According to r²SCAN, Si_Hf-V_O in HZO (Pc) (at an O site coordinated by 2 Hf and 1 Zr (mean distance 2.11 Å), magnetic moment 0 μB in charge state 0 and 1 μB in charge state -1, metastable configuration in charge state 0) (remark: one vibration describes it poorly; from an extrapolated curve; such barriers missed their lab check, and real ones can be far lower) has an electron capture barrier Eb (classical, CCD, initial charge state q = 0) of 0.04 eV and a Marcus-theory energy barrier to electron capture, initial charge 0 of 0.02 eV.
According to HSE06 on r2SCAN geometries, an O atom (bonded to 3 In and 1 Zn; 2.82 Å from the defect) at interstitial H (charge -1; as H on metal; nearest metals In at 1.8 Å, In at 1.9 Å, In at 3.0 Å, In at 3.4 Å and Zn at 3.7 Å) in In-Zn-O in the amorphous phase (In:Zn at. ratio 2:1) (remark: such values missed their lab check; a learned potential made the glass; usually not the lowest form at this charge; includes a lasting rearrangement of the glass) has a ¹⁷O quadrupole coupling constant (C_Q) of 2.39 MHz.
At the r2SCAN+rVV10 level, a surface Pd atom (bonded to 9 Pd, and to N and Ti of the adsorbate; 0.2 Å above the adsorbate-free surface's top heavy atom; one of 2 alike) beside the adsorbed product of the step Ti(NMe2)4 → Ti(NMe2)3* + NMe2* on uncovered (111) face of palladium (surface coverage 0.95 nm⁻²) (remark: the product may have lower forms) shows a minimum bond distance r_min(Pd–Pd) of 2.72 Å, a longest Pd–Pd bond of 2.90 Å, a substrate–adsorbate bond distance d(Pd–N) of 2.23 Å and a substrate–adsorbate bond distance d(Pd–Ti) of 2.66 Å.
According to r2SCAN ΔSCF on r2SCAN+rVV10 geometries, an N atom (in C8H24N4Ta; bonded to 2 C and Ta, and to Mo of the surface) of reacted Ta(NMe2)5 (split into C8H24N4Ta (on Mo and O) and C2H6N (on Mo)) on Mo(110), with half a layer of O in threefold hollows (2×1) (coverage 0.89 per nm²) (remark: not checked against measurements; other products may be lower) has a core-level N 1s binding-energy shift (relative to N bonded to 2 C and Ta in gaseous Ta(NMe2)5, a mean over 5 such atoms, after adding the adsorbate-free surface's work function) of 0.87 eV, an initial-state part of the N 1s shift (relative to N bonded to 2 C and Ta in gaseous Ta(NMe2)5, a mean over 5 such atoms, after adding the adsorbate-free surface's work function) of 3.02 eV and a final-state (screening) part of the N 1s shift (relative to N bonded to 2 C and Ta in gaseous Ta(NMe2)5, a mean over 5 such atoms, after adding the adsorbate-free surface's work function) of -2.15 eV.
At the rev-vdW-DF2 level, Si/Ti-terminated TiSi(210) with one Ti atom 0.4 Å below the surface replaced by Cu (a > c > b) shows a h_Cu above the clean-surface top atomic plane of -0.57 Å, a Cu displacement from the ideal lattice site of 0.27 Å, a closest copper–silicon contact distance of 2.39 Å, a closest copper–titanium contact distance of 2.90 Å, a QTAIM charge of Cu of -0.12 e and a largest shift in a host atom's position of 0.11 Å.
At the r²SCAN level, an O atom (bonded to 1 In and 3 Zn; 3.37 Å from the defect) at an O vacancy holding one H (charge +1; as H on metal; the missing O was bonded to 1 In and 3 Zn; nearest metals Zn at 1.9 Å, Zn at 2.0 Å, In at 2.3 Å, Zn at 2.6 Å and Zn at 3.4 Å) in In-Zn-O in the amorphous phase (In:Zn at. ratio 1:2) (remark: such values missed their lab check; a learned potential made the glass) shows a ¹⁷O quadrupole coupling constant (C_Q) of -1.88 MHz and an electric field gradient asymmetry parameter of 0.79.
At the r²SCAN level, the Ga_C defect in 4H-silicon carbide (4H structure, h site of the C sublattice, charge-neutral, 1 unpaired spin) (remark: rough, as its electronic state depends on the k-points) shows a Ga displacement from the ideal lattice site of 0.05 Å.
According to r²SCAN, Au on Si's site with added H near the interface of Si4O5N2 on Si(001) (3.4 Å into the Si from interface 1) (remark: one site in one model; one charge is only metastable; not checked against measurements) has an energy of the +1/0 charge transition level above the valence-band maximum of silicon of -0.09 eV and an energy of the -1/-2 charge transition level above the valence-band maximum of silicon of 0.99 eV.
At the r2SCAN molecular dynamics level, a PKA on the Ga sublattice of InGaAs₂ (single 7.57 eV PKA trajectory in CuAu-ordered zinc blende, 144-atom cell, T = 0 K, struck atom bonded to 4 As, kicked about 3° off [-1-1-1] and 68° from the nearest bond, line passing 2.2 Å from the In atom 3.5 Å ahead) shows an elapsed time t at peak PE of 225.0 fs, a distance of the primary knock-on atom (PKA) from its initial position when the potential energy is highest of 4.07 Å, a minimum As–As distance reached in the cell of 3.45 Å, a d_min(As–Ga) reached in the cell of 2.31 Å, a d_min(As–In) reached in the cell of 2.45 Å and a minimum Ga–Ga distance reached in the cell of 2.65 Å.
According to PBEsol ΔSCF on r2SCAN+rVV10 geometries, an Al atom (in C2H6Al; bonded to 2 C, and to 2 O of the surface) of reacted AlMe3 (split into C2H6Al (on O) and C2H6 (with CH3 from the slab, with no bond to the surface)) on OCH₃-functionalized α-cristobalite SiO₂(101) (4.9 groups/nm²) (surface coverage 0.61 nm⁻²) (remark: not checked against measurements; other products may be lower) has an Al 2p3/2 BE shift from Al bound to 3 C in gas-phase TMA of -1.61 eV.
At the r2SCAN on r2SCAN+rVV10 geometries level, a surface Ti atom (bonded to 8 Si, and to F of the adsorbate; level with the adsorbate-free surface's top heavy atom) beside intact adsorbed CH3F on clean (001) face of TiSi₂ in the C54 structure (surface coverage 0.64 nm⁻²) (remark: the thin slab distorts; the surface is metastable, as it has a lower form) shows a Ti Bader charge (ground state) of 1.30 e and a Ti Bader charge (core-hole state, incl. hole charge) of 0.91 e.
At the LAK on r2SCAN geometries level, an O atom (bonded to 1 In and 4 Zn at 1.96 to 2.52 Å) in In-Zn-O in the amorphous phase (In:Zn at. ratio 1:3) (quenched sample no. 5, free of defects) (remark: such values missed their lab check; a learned potential made the glass) shows a ¹⁷O quadrupole coupling constant (C_Q) of -0.89 MHz.
According to ωB97M-V with measured sublimation enthalpies, the reaction Rh(acac)3(g) + 3/2 chd(g) → Rh(s) + 3 Hacac(g) + 3/2 C6H6(g) (Hacac: acetylacetone (enol), acac: acetylacetonate, chd: 1,3-cyclohexadiene) (remark: this method missed its lab check) has a ΔH_rxn(298 K) of -1.55 eV.
According to rev-vdW-DF2//r2SCAN+rVV10, InMe3 adsorbed on bare InAs(110) (coverage 0.64 per nm², reacted: split into InC2H6 (on As) and CH3 (on In), 1 In-C bond opened) (remark: the same calculation in r2SCAN+rVV10 missed its lab check; other products may be lower) has a ΔE_ads, reactive, from the gas phase (exothermic < 0) of -1.21 eV.
According to RPBE//rev-vdW-DF2, the reaction Ni(cyclo[CCHCHCHCH])(Cp)* → Ni(Cp)* + cyclo[CCHCHCHCH]* on Al-terminated Ni2Al3(10-11) (remark: the barrier may be too low, as DFT didn't follow the whole path) has an intrinsic activation energy of the surface step, from the adsorbed reactant of 0.31 eV.
At the r2SCAN on HSE06 geometries level, the Be_Hf defect in monoclinic hafnium oxide (P2₁/c) (charge -1, spin 1/2, about C1 symmetry, nucleus: Hf with 7 O at 2.03 to 2.24 Å, 2.24 Å from the atom with the most spin) (remark: this charge is never the stable one) shows a local spin population from Voronoi analysis of -0.006 electrons.
According to optB88-vdW//rev-vdW-DF2, adsorbed RuH₂(PF₃)₄ on Al/Ru-terminated RuAl(110) (remark: the same calculation in rev-vdW-DF2 missed its lab check on binding energies; a pose with a barely broken bond is lower; some starts fell apart, so it may be short-lived) has a ΔG_ads (harmonic approximation, 200 °C, 10 Pa) of 0.06 eV, a ΔG_ads (harmonic approximation, 300 °C, 10 Pa) of 0.36 eV and a ΔG_ads (harmonic approximation, 400 °C, 10 Pa) of 0.65 eV.
At the r2SCAN+rVV10 level, SiMe4 adsorbed on fluorinated rutile TiO2(110), with 5.2 terminal F and 5.2 bridging F per nm² (coverage 0.87 × 10¹⁴ cm⁻², molecular state) (remark: not checked against measurements; depends on the slab's thickness; the surface is metastable, as it has a lower form) shows a ΔE_ads (negative means binding) of -0.36 eV.
According to PBE0-D3(BJ)//ωB97X-D3(BJ), the gas-phase dissociative ionization e⁻ + Hf(SiH3)(NMe2)3 → Hf(NMe2)3⁺ + SiH3 + 2 e⁻ (remark: not checked against measurements) has a thermochemical onset at 0 K of 8.30 eV.
At the PBEsol on HSE06 geometries level, the Ti_B defect in boron nitride (F-43m) (charge 0, spin 1/2, about D2d symmetry, nucleus: B with 4 N at 1.53 to 1.58 Å, 2.61 Å from the atom with the most spin, mean of 4 alike) shows an isotropic ¹¹B hyperfine coupling constant of -0.61 MHz, a ¹¹B anisotropic hyperfine constant b (A∥ = a + 2b) of 1.20 MHz, a CQ(¹¹B) of 0.28 MHz and a local spin population from Voronoi analysis of 0.003 electrons.
According to GGA-PBEsol, platinum dialuminide (Fm-3m) (fluorite type, uniaxial deformation normal to (110), transverse strains held at zero) (remark: not checked against measurements; in r2SCAN an instability sets in before the peak) has a theoretical strength in uniaxial strain, taken at the first true-stress peak of 24.9 GPa and a critical engineering strain εc at peak tensile stress of 22.4 %.
At the LDA level, Y- and W-codoped o-Hf₀.₅Zr₀.₅O₂ (Pca2₁), Y at 12.5% and W at 6.25% of the cation sublattice (σ = 0, Hf₁₃Zr₁₃Y₄W₂O₆₄ SQS (one configuration), lowest path found for P reversal of 32 f.u., no constraint on the path) (remark: not checked against measurements) shows an energy barrier to polarisation reversal, ΔEb of 25.0 meV per formula unit.
According to r²SCAN, an O atom (bonded to 1 In and 2 Ga; to 2 In and 2 Ga without the defect; 3.15 Å from the defect) at interstitial H (charge +1; as a hydroxyl; nearest metals Ga at 2.3 Å, Ga at 2.4 Å, In at 2.8 Å, Ga at 3.0 Å and Ga at 3.0 Å) in amorphous In-Ga oxide (In:Ga = 1:2) (remark: not checked against measurements; a learned potential made the glass; without the cell's charged background, about 0.2 eV higher per unit of positive charge; with the core hole its sign may differ) has an initial-state O 1s core-level binding energy shift relative to the O average in the defect-free film of 0.27 eV and an O 1s binding energy shift in the initial-state approximation, relative to the same atom without the defect of 0.28 eV.
According to HSE06, interstitial O near the interface of amorphous Al2O3 on amorphous InGaZnO4 (4.4 Å into the amorphous InGaZnO4 from interface 1, bonded to 2 O at charge +2, bonded to 2 Ga + 1 Zn at charge -2) (remark: one site in one model; its depth differs with its charge; this method missed its lab check) has an isotropic 17O hyperfine parameter at the most spin-polarized atom in charge state +1 of -54.7 MHz.
According to LC-ωPBE-D3(BJ)/SMD//B3LYP-D4, the aqueous reaction H15FSi10 (SMILES F[SiH]1[SiH]2[SiH2][SiH]3[SiH2][SiH]([SiH2]2)[SiH2][SiH]1[SiH2]3) + HOCl → HCl + H15FOSi10 (SMILES F[SiH]1O[SiH]2[SiH2][SiH]3[SiH2][SiH]([SiH2]2)[SiH2][SiH]1[SiH2]3) (undissociated molecules at 1 mol/L in pure water, no explicit solvent) (remark: checked against only a few measurements) has a Gibbs free energy of reaction at 25 °C of -408.0 kJ mol⁻¹.
At the optB88-vdW on rev-vdW-DF2 geometries level, an ordered monolayer of the alkene C12H7F17 (C-H* + R-CH=CH2 → C-CH2CH2R*, R = 1H,1H,2H,2H-perfluorodecyl) on H-passivated diamond(111) surface, with every outermost C atom capped by one H (areal density 3.65 nm⁻², 2-molecule supercell) (remark: not checked against measurements) shows a reaction energy per molecule relative to the uncoated surface and gas-phase molecules (negative = favorable) of -1.41 eV.
According to r²SCAN, cobalt disilicide (Fm-3m) (C1 (fluorite) structure, fully relaxed tensile deformation in the [211] direction) has a transverse strain ε_[01-1] under an applied tensile strain of 1% of -0.4 %, a transverse strain ε_[01-1] under an applied tensile strain of 2.5% of -1.1 %, a transverse strain ε_[01-1] under an applied tensile strain of 5% of -2.5 % and a transverse strain ε_[01-1] under an applied tensile strain of 7.5% of -4.1 %.
At the GGA-PBEsol level, magnesium interfacial diffusion at the coincidence-lattice interface of Cu(111) against Ta-terminated WC-type TaN(0001) (4:3 surface unit cells, twist angle 30°, in-plane strain in TaN of -0.6% and -0.6%) (remark: the same calculation in r2SCAN missed its lab check; an idealized interface) shows a segregation energy relative to the most stable site in bulk Cu (negative = favourable) of -0.03 eV.
At the r2SCAN ΔSCF level, an In atom (neighbours O at 2.08, 2.16, 2.21, 2.25 and 2.33 Å; nearest metal Zn at 2.99 Å; 2.83 Å from the defect) at interstitial H (charge +1; as a hydroxyl; nearest metals Ga at 2.5 Å, Zn at 2.5 Å, Zn at 2.6 Å, In at 2.8 Å and Ga at 3.0 Å) in amorphous indium gallium zinc oxide with an atomic ratio of In:Ga:Zn = 1:2:1 (remark: not checked against measurements; a learned potential made the glass; without the cell's charged background, about 0.2 eV higher per unit of positive charge) shows an indium 3d core-level binding energy minus its mean value in the film without defects of 0.99 eV.
According to LDA, layered hexagonal (held flat) AlN with Y on 33.3% of the cation sites (clamped to the wurtzite phase's (0001) plane at -1% biaxial strain, one quasi-random Al32Y16N48 cell) (remark: not checked against measurements) has an a of 3.291 Å and a lattice constant c of 4.883 Å.
At the PBEsol on HSE06 geometries level, Fe_Ga-In_Ga in beta-gallium oxide (C2/m) (charge +1, spin 2, on the Ga site with 6 O at a mean 2.00 Å and the Ga site with 6 O at a mean 2.00 Å, about C1 symmetry, nucleus: Ga with 6 O at 1.91 to 2.13 Å, 3.03 Å from the atom with the most spin) (remark: the ground state is unsure) shows a ⁶⁹Ga quadrupole coupling constant of 12.5 MHz and a local spin population from Voronoi analysis of 0.006 electrons.
At the HSE06 on r2SCAN geometries level, As-substituted GaN (P63mc, N-site dopant fraction 6.25%, dopant concentration 2.7×10²¹ cm⁻³) (neutral dopants in a periodic supercell, undoped r2SCAN lattice parameters, without SOC) (remark: not checked against measurements) shows an electron–dopant coupling strength (RMS matrix element × cell volume, Δk = 0.61 Å⁻¹, 1.21 eV from the CB edge) of 61 eV Å³.